First-principles data

Compound & Space group & System & measured & Functional & Remark & Result \\
\hline
orthorhombic SrSmAlO$_4$ (0 1 0) surface & Cmcm, #63 & - & - & r2SCAN meta-GGA & 4f levels left out & ionization potential (IP) 4.29 eV \\
breyite (CaSiO$_3$) & P$\bar{1}$, #2 & - & formation enthalpy -377.9 kcal/mol (wollastonite, 298 K) & r2SCAN meta-GGA & - & formation enthalpy -3.26 eV/atom \\
monoclinic LiLa$_2$S$_3$ & C2/m, #12 & - & - & r2SCAN meta-GGA & - & shear modulus 29 GPa; elastic modulus 74 GPa \\
triclinic LiGe$_3$SbTe$_5$ & P1, #1 & - & - & HSE06 hybrid DFT & - & calculated energy band gap 0.65 eV \\
tetragonal KAg$_3$Ga$_{20}$S$_{32}$ & I$\bar{4}$2m, #121 & - & - & HSE06 hybrid DFT & - & bandgap calculated with spin–orbit coupling (SOC) 2.38 eV; ρ$_{calc}$ 3.61 g/cm3; E$_{hull}$ (compound itself excluded from the hull) 30 meV per atom \\
lead fluorapatite (Pb$_5$(PO$_4$)$_3$F) & - & - & - & r2SCAN meta-GGA & - & magnetization M 0.00 μ_B/atom \\
stannite-type ZnCu$_2$GeS$_4$ & - & - & - & r2SCAN meta-GGA & - & hydrogenic donor binding energy 22.3 meV; hydrogenic donor radius 30.7 Å; static relative permittivity ε$_r$ screening a point charge 10.5 \\
Cs24LaPr7O24 & Cm & (010) surface & - & r2SCAN meta-GGA & perhaps lowered by a distortion & surface energy σ 0.25 J/m2 \\
tetragonal PdS (1 2 1) surface & - & - & - & the study of adsorption in HSE06+D4 (starting from r2SCAN's structures) & at this coverage & H* adsorption energy ΔE$_{ads}$ (hybrid DFT, HSE06+D4) -0.49 eV \\
monoclinic NiPtGe$_2$ (1 1 $\bar{1}$) surface & P2$_1$/m, #11 & non-spin-polarized & - & r2SCAN meta-GGA & - & surface energy σ 1.20 J/m2 \\
L12 LaSn$_3$ (2 1 1) surface & - & - & - & r2SCAN meta-GGA & - & electron work function 3.71 eV \\
monoclinic Pd$_8$Zn$_2$P & C2/m, #12 & - & - & r2SCAN meta-GGA & - & calculated energy band gap 0.00 eV \\